PBEsol at r²SCAN's lattice gives C on O's site in beta-Ga2O3 (C2/m) (charge -1, at a 3-fold site of O, Cs symmetry) an average distance between the defect C atom and 3 neighboring Ga atoms of 1.877 Å.